DFT results

- Ba2Si (Fm-3m), (111) surface, 4.6 Å film: DFT (PBE) (remark: doubtful: it includes the strain energy of another functional's geometry) specific surface energy 0.32 J/m2